Simulation summary

Within LAK on r2SCAN geometries, an O atom (bonded to 2 In and 1 Ga at 1.81 to 2.10 Å) in reduced-density amorphous InGaZnO4 (ρ = 5.24 g cm⁻³) (quenched structure 5, no defects) (remark: such values missed their lab check; a learned potential made the glass; the sign means little, as η is near 1) is found to have an oxygen-17 quadrupolar coupling C_Q of -3.87 MHz.